First-principles data

* ordered Hf0.5Zr0.5 (space group P-6m2), +1% biaxial strain in the (0001) plane: DFT-PBE (remark: without LO-TO splitting) maximum zone-center phonon frequency (no LO-TO splitting) 130 1/cm
* TaMoS3Se (space group P3m1): rev-vdW-DF2 density of states within about 0.2 eV of the Fermi energy 0.435 states/eV per atom
* MnZn4S5 (space group P3m1), +3% shear strain between [0001] and [1-100]: DFT-PBE total magnetic moment per atom 0.50 μ_B/atom
* Nb5C2N3 (space group R-3m): PET-MAD-S 1.6 (machine-learned potential) elastic stiffness c44 137.1 GPa